Simulation summary

According to r²SCAN, a neutral aluminum self-interstitial in YAlSn2 in P4/mmm, tetragonal (supercell size: 32 atoms, reference: pure elements) (remark: doubtful) has a defect formation enthalpy ΔHf of 1.36 eV.